{"formula": "Pb2SSe", "sg": "P4/nmm", "xc": "MACE-MPA-0 (machine-learned potential)", "remark": "doubtful: it includes the strain energy of another functional's geometry", "formation enthalpy [eV atom⁻¹]": -0.6}
{"formula": "Pb3S2Se", "sg": "P3m1", "case": "at a pressure of 4 GPa", "xc": "DFT (PBE)", "crystallographic density Dx [g cm⁻³]": 6.717, "mean nearest-neighbour (NN) spacing [Å]": 2.747, "average distance from the Pb site to its 4 nearest neighbors [Å]": 2.836}
{"formula": "Al2GaIn3Sb6", "sg": "P-4m2", "xc": "DFT (PBEsol)", "remark": "without LO-TO splitting", "highest-frequency Γ mode without LO–TO splitting [cm⁻¹]": 314}
{"formula": "AgCu", "sg": "P4/mmm", "case": "+3% uniaxial strain along [001]", "xc": "r2SCAN meta-GGA", "N(E) within ~0.2 eV of EF [states/eV per atom]": 0.265, "mean Fermi speed [10⁵ m/s]": 10.66}